Simulation summary

## MoO2Br2* + SiI3* → MoO2Br* + SiBrI3* step on the (112) surface of tetragonal MoSi2 with Si termination
rev-vdW-DF2 results
remark: further bonds break past the saddle
transition-state Mo–Br bond length for the bond being broken: 3.45 angstrom
Br···Si distance in the TS geometry (bond making): 2.93 angstrom
imaginary frequency of the transition state (magnitude, rigid slab): 72 cm^-1
net Bader charge of the adsorbate at the transition state: -2.33 e
ΔZPE‡ (forward): -0.02 eV

## the reaction MoOBr4* → MoOBr3* + Br* on Mo/N-terminated β-Mo2N(001)
rev-vdW-DF2 results
transition-state Mo–Br bond length for the bond being broken: 3.10 angstrom
imaginary frequency of the transition state (magnitude, rigid slab): 38 cm^-1
net Bader charge of the adsorbate at the transition state: -1.40 e
ΔZPE‡ (forward): -0.01 eV

## the reaction MoO2Br2* + B* → MoO2Br* + BBr* on Mo(321)
rev-vdW-DF2 results
remark: the saddle has no imaginary mode on a rigid slab; close to its periodic image, so may depend on the cell's size; the barrier may be too low, as DFT didn't follow the whole path
transition-state Mo–Br bond length for the bond being broken: 4.23 angstrom
Br···B distance in the TS geometry (bond making): 1.99 angstrom
net Bader charge of the adsorbate at the transition state: -2.62 e
ΔZPE‡ (forward): 0.00 eV

## MoBr3(ads) → MoBr2(ads) + Br(ads) on Si-terminated Mo3Si(110)
rev-vdW-DF2 results
transition-state Mo–Br bond length for the bond being broken: 4.12 angstrom
imaginary frequency of the transition state (magnitude, rigid slab): 18 cm^-1
net Bader charge of the adsorbate at the transition state: -0.88 e
ΔZPE‡ (forward): -0.01 eV